First-principles data

According to an optimally tuned hybrid with spin-orbit coupling, CrHgRbO4 (space group No. 12) has a computed bandgap of 3.95 eV.